Calculated properties

compound, system, method, remark, result
OH-terminated α-cristobalite SiO2(101) with 4.9 single Si-OH groups per nm², "band of the torsion of OH bonded to Si (mixed with the bend of OH bonded to Al; one mode per cell) at the reacting site before the step Al-O-H* + Hf(NMe2)4 → Al-O-Hf(NMe2)3* + HNMe2 (earlier: AlMe3 monomer binds at O-H and loses Me as CH4, then H2O replaces the grafted group's Me with OH, releasing CH4 (twice)), cell area 1.6 nm²", DFT-PBEsol, such values missed their lab check in r2SCAN+rVV10, ν̃_harm 962 cm⁻¹
adsorbate-free Si(100) with tilted dimers in a p(2×2) arrangement, "band of the antisymmetric C-H stretch of CH3 bonded to N (the higher in wavenumber of 2 such; 9 modes per cell) at the reacting site after the step HfCp(NMe2)3 → Hf(C5H5)(NMe2)2* + NMe2*, cell area 1.2 nm²", DFT-PBEsol, the product may have lower forms, mean internuclear distance r of the bonds taking part in the stretch 1.107 Å
clean InAs(111)B-2×2, "reaction Al(CH3)3(g) → Al(CH3)2* + CH3* (dissociative adsorption) at two atoms of one trimer (bare As and bare As), 1.92 nm² cell", r2SCAN+rVV10, not checked against measurements, "E_ads before reaction (negative = bound) -0.70 eV; reaction energy ΔE, separated reactants → product, at the most favorable site found -0.98 eV"
4H-silicon carbide, "pair made of vanadium at the silicon position and interstitial fluorine, 4H polytype, charge +1, spin 1/2, on the quasi-cubic site of Si, about C1 symmetry, nucleus: C with 4 Si at 1.96 to 1.98 Å and 1 V at 2.14 Å, 2.14 Å from the atom with the most spin", hybrid DFT (HSE06), -, A_iso(¹³C) -5.52 MHz; ¹³C anisotropic hyperfine parameter b (A∥ = a + 2b) 3.84 MHz; site spin magnetisation (Voronoi-cell integration) 0.033 electrons; l = 1 component of the spin population in the atom's PAW sphere 0.012 electrons
gas-phase dissociation PMe2Ph → PMePh + CH3, -, CCSD(T)//ωB97X-D3(BJ), not checked against measurements, BDE(0 K) 2.95 eV
Al2O3 on In0.5Ga0.5As(001) with As termination, "Al atom (bonded to 4 O at 1.72 to 1.84 Å; bonded to the added O; 1.0 Å into the amorphous Al2O3 from the interface) at an As dangling bond (backed by one Al, one Ga and one In) with O in place of the As (charge 0; 0.7 Å into the In0.5Ga0.5As from the interface) in a stack", HSE06 ΔSCF, atoms' shifts narrowly missed their lab check; one small model of the interface; the alloy is an ordered stand-in; the frozen core made Al's shifts 12% off in test molecules, Al 2p CLS vs. mean BE inside defect-free a-Al2O3 -1.03 eV
gas-phase ligand-exchange reaction ZrF4 + SiH2I2 → ZrF3I + SiH2FI, -, r2SCAN-D4//ωB97X-D3(BJ), not checked against measurements, enthalpic barrier at 298 K from infinitely separated reactants along the singlet reaction path 34.1 kJ mol⁻¹
amorphous Ga-Zn oxide (Ga:Zn = 5:1), "O atom (bonded to 2 Ga and 1 Zn; 2.87 Å from the defect) at interstitial H (charge -1; as H on metal; nearest metals Ga at 1.6 Å, Ga at 2.7 Å, Ga at 3.2 Å, Ga at 3.2 Å and Zn at 3.4 Å)", LAK on r2SCAN geometries, such values missed their lab check; a learned potential made the glass; usually not the lowest form at this charge; includes a lasting rearrangement of the glass, ¹⁷O NMR quadrupolar coupling parameter C_Q 5.35 MHz
sapphire (alumina), "Ta_{Al} defect, charge -3, spin 1/2, about C1 symmetry, nucleus: Al with 3 O at 1.83 to 1.93 Å, 2.54 Å from the atom with the most spin", r2SCAN on HSE06 geometries, this charge is never the stable one, ²⁷Al C_Q 10.5 MHz; site spin magnetisation (Voronoi-cell integration) -0.007 electrons
beta-gallium oxide, "(C_{O}–V_{O}) defect complex, charge -1, spin 1/2, on the O site with 3 Ga at a mean 1.91 Å and the O site with 4 Ga at a mean 2.01 Å, about Cs symmetry, nucleus: O with 4 Ga at 1.89 to 2.06 Å, 1.89 Å from the atom with the most spin", DD-PBE0 on HSE06 geometries, this charge is never the stable one, ¹⁷O hyperfine coupling (A_xx + A_yy + A_zz)/3 -44.9 MHz; ¹⁷O anisotropic HFCC A_aniso (A∥ = A_iso + 2A_aniso) -8.72 MHz; electric quadrupole interaction constant eQV_zz/h of O-17 -2.09 MHz; site spin magnetisation (Voronoi-cell integration) 0.053 electrons
gas-phase ligand-exchange reaction GeCl3CH2CH3 + Zn(C2H5)2 → GeCl2(CH2CH3)2 + Zn(C2H5)Cl, -, ωB97X-D3(BJ), -, "entropy of the singlet transition state relative to the separated reactants at 298 K and 1 bar -204.7 J/(mol K); ΔZPE‡ (singlet, relative to separated reactants) 4.5 kJ mol⁻¹"
"In-Ga-Zn oxide (amorphous, 4:1:1 metal atomic ratio)", "O atom (bonded to 3 In; 3.11 Å from the defect) at an O vacancy (charge 0; the missing O was bonded to 2 In and 1 Ga; nearest metals In at 1.3 Å, In at 1.9 Å, Ga at 2.6 Å, Zn at 3.1 Å and In at 3.9 Å)", HSE06 on r2SCAN geometries, such values missed their lab check; a learned potential made the glass, ¹⁷O NMR quadrupolar coupling parameter C_Q 4.96 MHz